DFT results

* F-Si(100) surface (2×1, 1 F on each dimer atom), etch step (*Si)2(*SiF)SiF + ClF(g) → (*Si)2SiF2 + *SiClF (ClF breaking the Si-Si dimer bond), periodic slab with a lateral area of 1.18 nm²: r2SCAN+rVV10 (remark: the molecule's second half may instead land elsewhere or escape) bond length d_Si–F in the product for the bond formed in the reaction 1.58 Å, bond length d_Si–Cl in the product for the bond formed in the reaction 2.02 Å
* amorphous Si3N4 with 4.3 NH2 and 4.3 NH per nm², etch step (*N)2(*NH)SiF + HF(g) + H2O(g) → (*N)2SiF2 + *NH2 + H2O(g) (HF breaking the Si-N back bond (to *NH), with H2O as the proton's relay), at the Si that starts bonded to F at 1.61, N at 1.70, N at 1.78 and N at 1.82 Å, whose 1.70 Å bond breaks, 1.16 nm² cell: r2SCAN+rVV10 (remark: its edge-sharing tetrahedra may be unusually reactive; one patch of a glass that a learned potential made; one site of one small amorphous model; the surface is metastable, as it has a lower form) bond length d_Si–F in the product for the bond formed in the reaction 1.64 Å, bond length d_N–H in the product for the bond formed in the reaction 1.00 Å